First-principles data

Compound	Symmetry	System	Method	Remark	Result
pristine (101̄0) face of AlN	-	ordered monolayer of the phosphonic acid C12H24F3O3P (R-PO(OH)2 → RPO3H* + H*, R = 12,12,12-trifluorododecyl, H* on a surface anion), packing density 4.32 molecules/nm², 2 per supercell	optB88-vdW on rev-vdW-DF2 geometries	not checked against measurements; protons moved, so the layer isn't quite the equation's product; the molecules pull a cation off the surface, and may etch it	reaction energy per molecule relative to the uncoated surface and gas-phase molecules (negative = favorable) -7.18 eV
c-boron nitride	-	Ce_B	DFT-r2SCAN	-	no. of unpaired electrons for defect charge +1 0.0; no. of unpaired electrons for defect charge 0 1; on-site magnetic moment of Ce in the 0 charge state, integrated over the PAW sphere 0.89 μB
amorphous Ga-Zn mixed oxide with a molar Ga-to-Zn ratio of 5:1	-	Ga atom (bonded to 4 O; 2.52 Å from the defect) at interstitial H (charge -1; as a hydroxyl; nearest metals Ga at 2.4 Å, Ga at 2.5 Å, Ga at 2.5 Å, Ga at 2.6 Å and Zn at 2.6 Å)	LAK on r2SCAN geometries	such values missed their lab check; a learned potential made the glass; metals trap two of the electrons; includes a lasting rearrangement of the glass	nuclear quadrupole coupling constant C_Q of ⁷¹Ga 17.1 MHz
clean Al(111) single-crystal surface	-	ordered monolayer of the alcohol C18H38O (R-OH → RO* + ½ H2, R = octadecyl), packing density 4.84 molecules/nm², 1 per supercell	r2SCAN+rVV10 on rev-vdW-DF2 geometries	not checked against measurements; a thicker slab binds a little more weakly	reaction energy per molecule relative to the uncoated surface and gas-phase molecules (negative = favorable) -2.39 eV
monoclinic HfO2	P21/c	Ba on Hf's site next to a vacancy of O, charge -1, spin 1/2, on the O site with 3 Hf at a mean 2.08 Å, about C1 symmetry, nucleus: Hf with 7 O at 2.03 to 2.26 Å, 3.5 Å from the atom with the most spin	DFT-HSE06	hardly checked against measurements for such a metal; the orbital term is left out, and may be large; the isotropic part lacks core polarization	principal component of A(¹⁷⁷Hf) with the smallest absolute value 16.9 MHz; ¹⁷⁷Hf principal hyperfine coupling constant (middle by magnitude) 17.6 MHz; principal component of A(¹⁷⁷Hf) with the largest absolute value 19.4 MHz
a free-standing (100) film of 6 cation layers cut from polar orthorhombic (Pca21) Hf0.5Zr0.5O2	-	polar axis c, Hf and Zr in alternate planes, with 2 H2O taken up on each face per 26 Å² cell	PBEsol on r2SCAN+rVV10 geometries	not checked against measurements; sensitive to the arrangement of H	vacuum level of the positively polarized surface relative to the negatively polarized surface -0.34 eV
bare Ru(0001)	-	band of the bend of CH bonded to two C and Ru (mixed with the C-C stretch of CH bonded to two C and Ru; the 3rd highest in wavenumber of 6 such; 3 modes per cell) at the reacting site after the step RuCp2 → C10H9Ru* + H* (RuCp2 dissociates at a C-H bond of a ring), 1.0 nm² cell	rev-vdW-DF2	not checked against measurements; the product may have lower forms	surface-normal component of the infrared intensity per cell 0.4 km/mol
rearranged form of bare β-Ga2O3(010), then modified (O replaced by 2 Cl: 0.7 per nm²)	-	recoil ejection of GaCl from the surface, kick along the outward normal to the group GaCl as a whole with ligands that it shared with its neighbours, which has 3 Ga-O and 1 Cl-Ga bonds to the surface and whose Ga lies 0.93 Å below the highest atom, 1.37 nm² cell at 0 K, one trajectory after a recoil of 10.31 eV, the departing fragment being the kicked atoms with any ligands that hung on them, less any that have broken away	r2SCAN molecular dynamics	-	vertical rise of the escaping fragment at 148.15 fs 3.53 angstrom; vertical rise of the escaping fragment at 193.15 fs 4.03 angstrom